Simulation summary

ordered Ca3W0.5Mo0.5O6 in R3 | hybrid DFT (HSE06) | calculated E_gap: 4.23 eV
ordered K0.5Na0.5AuO2 in Pmmm | hybrid DFT (HSE06) | calculated E_gap: 2.81 eV